Computed values

When TlSrUBr₆ in #163 is calculated with r2SCAN+U, the average Bader charge of Tl is 0.75 e, the average Bader charge of Sr is 1.60 e, the average Bader charge of U is 2.03 e and the average Bader charge of Br is -0.73 e.
When Ba₄Pd₃O₉ in #1 is calculated with r2SCAN, the average Bader charge of Ba is 1.58 e, the average Bader charge of Pd is 1.18 e and the average Bader charge of O is -1.10 e.
We ran r2SCAN on RbK₃P₂O₇ in #20 and found that its average Bader charge of Rb is 0.88 e, its average Bader charge of K is 0.87 e, its average Bader charge of P is 3.84 e and its average Bader charge of O is -1.60 e.
We ran r2SCAN on TlYZnS3 in Cmcm and found that its average Bader charge of Tl is 0.69 e, its average Bader charge of Y is 2.03 e, its average Bader charge of Zn is 0.85 e and its average Bader charge of S is -1.19 e.
When C₆H₁₈B₁₀O₂ in #2 is calculated with r2SCAN+rVV10, the average Bader charge of C is -0.18 e, the average Bader charge of H is -0.27 e, the average Bader charge of B is 0.85 e and the average Bader charge of O is -1.32 e.
We ran r2SCAN+rVV10 on Rb₂PaU₂Se₆ in #12 and found that its average Bader charge of Rb is 0.81 e, its average Bader charge of Pa is 2.05 e, its average Bader charge of U is 1.86 e and its average Bader charge of Se is -1.23 e.
When Ba₃Ca₅ in #166 is calculated with r2SCAN, the average Bader charge of Ba is 0.09 e and the average Bader charge of Ca is 0.00 e.
When YMgPt₂P₂ in #194 is calculated with r2SCAN, the average Bader charge of Y is 1.85 e, the average Bader charge of Mg is 1.67 e, the average Bader charge of Pt is -1.13 e and the average Bader charge of P is -0.62 e.
When LaCdAsO in #129 is calculated with r2SCAN, the average Bader charge of La is 2.03 e, the average Bader charge of Cd is 0.42 e, the average Bader charge of As is -1.10 e and the average Bader charge of O is -1.36 e.
When Sr₂RhGe in #160 is calculated with r2SCAN+rVV10, the average Bader charge of Sr is 0.95 e, the average Bader charge of Rh is -1.29 e and the average Bader charge of Ge is -0.61 e.
When SrIr₆SiAs₃ in #187 is calculated with r2SCAN, the average Bader charge of Sr is 1.37 e, the average Bader charge of Ir is -0.49 e, the average Bader charge of Si is 1.50 e and the average Bader charge of As is 0.02 e.
We ran r2SCAN on Ti₃In in #139 and found that its average Bader charge of Ti is 0.50 e and its average Bader charge of In is -1.51 e.
We ran r2SCAN on Sc4Ag3Zn in P4/mmm and found that its average Bader charge of Sc is 1.52 e, its average Bader charge of Ag is -1.55 e and its average Bader charge of Zn is -1.44 e.
When Ni₂RhSe₆ in #12 is calculated with r2SCAN+rVV10, the average Bader charge of Ni is 0.48 e, the average Bader charge of Rh is 0.31 e and the average Bader charge of Se is -0.21 e.
When Mg₁₇Zn₁₁Al in #8 is calculated with r2SCAN, the average Bader charge of Mg is 1.40 e, the average Bader charge of Zn is -2.01 e and the average Bader charge of Al is -1.67 e.
We ran r2SCAN+U+rVV10 on C₁₂H₂₄Cl₂N₄NiO₁₈Sr₂ in #2 and found that its average Bader charge of Sr is 1.72 e, its average Bader charge of Ni is 1.35 e, its average Bader charge of C is 0.99 e, its average Bader charge of O is -1.26 e, its average Bader charge of N is -1.30 e and its average Bader charge of H is 0.53 e.
When Sc₄CS in #74 is calculated with r2SCAN, the average Bader charge of Sc is 1.18 e, the average Bader charge of C is -2.94 e and the average Bader charge of S is -1.80 e.
We ran r2SCAN on Co₄Ni₇Ir in #2 and found that its average Bader charge of Co is 0.19 e, its average Bader charge of Ni is -0.02 e and its average Bader charge of Ir is -0.62 e.
When MnSn₂Se₃ in #62 is calculated with r2SCAN+rVV10, the average Bader charge of Mn is 1.08 e, the average Bader charge of Sn is 0.93 e and the average Bader charge of Se is -0.98 e.
When Ce₃Au₂Sb₃ in #194 is calculated with r2SCAN+rVV10, the average Bader charge of Ce is 1.57 e, the average Bader charge of Au is -0.93 e and the average Bader charge of Sb is -0.94 e.
We ran r2SCAN on CaMgAg in #12 and found that its average Bader charge of Ca is 1.34 e, its average Bader charge of Mg is 0.74 e and its average Bader charge of Ag is -2.08 e.
We ran r2SCAN+U on Na₂PuBr₅ in #63 and found that its average Bader charge of Na is 0.89 e, its average Bader charge of Pu is 1.96 e and its average Bader charge of Br is -0.75 e.
We ran r2SCAN on SrMn₂PN₂ in #4 and found that its average Bader charge of Sr is 1.58 e, its average Bader charge of Mn is 1.00 e, its average Bader charge of P is -0.96 e and its average Bader charge of N is -1.30 e.
We ran r2SCAN on Chevrel-phase PrMo₆S₈ and found that its average Bader charge of Pr is 2.02 e, its average Bader charge of Mo is 0.99 e and its average Bader charge of S is -0.99 e.